DFT results

wurtzite cadmium selenide in P6$_{3}$mc, Cl interstitial defect | r²SCAN+rVV10 | distance from the Cl atom to its nearest neighbour, Cd (charge -1): 2.67 Å